DFT results

formula	case	functional	remark	⁶⁷Zn quadrupole coupling constant (C_Q) [MHz]
amorphous gallium zinc oxide with an atomic Ga:Zn ratio of 1:2	Zn atom (bonded to 4 O; 3.18 Å from the defect) at an O vacancy holding one H (charge -1; as H on metal; the missing O was bonded to 1 Ga and 2 Zn; nearest metals Zn at 1.3 Å, Zn at 2.0 Å, Ga at 2.7 Å, Ga at 3.2 Å and Ga at 3.4 Å)	LAK on r2SCAN geometries	such values missed their lab check; a learned potential made the glass; metals trap two of the electrons, and in HSE06 such forms are almost never as stable as charge +1; the sign means little, as η is near 1	-13.0
amorphous Ga-Zn oxide (Ga:Zn = 2:1)	Zn atom (bonded to 4 O; 3.89 Å from the defect) at an O vacancy holding one H (charge -1; as H on metal; the missing O was bonded to 2 Ga and 1 Zn; nearest metals Ga at 1.6 Å, Zn at 1.8 Å, Ga at 3.1 Å, Zn at 3.4 Å and Ga at 3.5 Å)	HSE06 on r2SCAN geometries	such values missed their lab check; a learned potential made the glass; metals trap two of the electrons	16.8
amorphous Ga-Zn oxide (Ga:Zn = 1:1)	Zn atom (bonded to 4 O at 1.94 to 2.08 Å), defect-free, quenched sample 3	LAK on r2SCAN geometries	such values missed their lab check; a learned potential made the glass	13.3
amorphous In-Ga-Zn oxide (In:Ga:Zn = 2:1:3)	Zn atom (bonded to 4 O at 1.93 to 1.97 Å), defect-free, quenched sample 5	r2SCAN with semicore states	such values missed their lab check; a learned potential made the glass; the sign means little, as η is near 1	-12.7
amorphous indium zinc oxide with an atomic In:Zn ratio of 1:5	Zn atom (bonded to 4 O; 2.81 Å from the defect) at interstitial H (charge +1; as a hydroxyl; nearest metals Zn at 2.4 Å, Zn at 2.6 Å, Zn at 2.6 Å, Zn at 2.8 Å and Zn at 2.9 Å)	HSE06 on r2SCAN geometries	such values missed their lab check; a learned potential made the glass; includes a lasting rearrangement of the glass	21.5
amorphous In-Zn oxide (In:Zn = 1:2)	Zn atom (bonded to 4 O; 3.24 Å from the defect) at an O vacancy (charge +2; the missing O was bonded to 2 In and 2 Zn; nearest metals In at 2.4 Å, Zn at 2.5 Å, Zn at 2.7 Å, In at 2.8 Å and Zn at 2.9 Å)	HSE06 on r2SCAN geometries	such values missed their lab check; a learned potential made the glass; includes a lasting rearrangement of the glass	27.1
amorphous indium zinc oxide with an atomic In:Zn ratio of 1:3	Zn atom (bonded to 5 O; to 4 O without the defect; 3.35 Å from the defect) at interstitial H (charge -1; as H on metal; nearest metals Zn at 1.6 Å, Zn at 1.9 Å, In at 2.2 Å, Zn at 3.0 Å and Zn at 3.1 Å)	HSE06 on r2SCAN geometries	such values missed their lab check; a learned potential made the glass; usually not the lowest form at this charge; the sign means little, as η is near 1	-10.5
amorphous InGaZnO4 (a-InGaZnO4)	Zn atom (bonded to 4 O; 3.92 Å from the defect) at an O vacancy (charge +2; the missing O was bonded to 1 In, 1 Ga and 2 Zn; nearest metals Zn at 2.2 Å, Zn at 2.4 Å, Ga at 2.5 Å, In at 2.6 Å and Ga at 3.5 Å)	LAK on r2SCAN geometries	such values missed their lab check; a learned potential made the glass	-19.4